Simulation summary

BaGeSb (space group No. 187) by HSE03 => calculated energy band gap 0.00 eV
AgBSe₂ (space group No. 9), 4 GPa by N12-SX => calculated energy band gap 1.88 eV
Mn-Co-Sn compound Mn₂CoSn (space group No. 216), (111) in-plane biaxial strain of -2% by PBEsol+DMFT => calculated energy band gap 0.00 eV
lanthanum lutetium bismuth oxide LaLu₅Bi₂O₆ (space group No. 8) by PBEsol => calculated energy band gap 0.00 eV
BrClMg₂S₄Sb₂ (space group No. 8) by RS-DDH => calculated energy band gap 2.87 eV
HgSSeZn (space group No. 160), (0001) in-plane biaxial strain of -1.5% by HSE06 => calculated energy band gap 0.60 eV
Hg-Ga-Al compound Hg₂GaAl (space group No. 12), constrained to the Zn₂GaAl lattice by HSE06 => calculated energy band gap 0.00 eV
Au₂BaO₂Se₂Sn (space group No. 5) by BEEF-vdW => calculated energy band gap 1.46 eV